BeCdSe2 (I-42d), carriers: holes by PBEsol, with the gap widened to HSE06's → electronic permittivity with the gap widened to HSE06's 6.0, static permittivity with the gap widened to HSE06's 9.3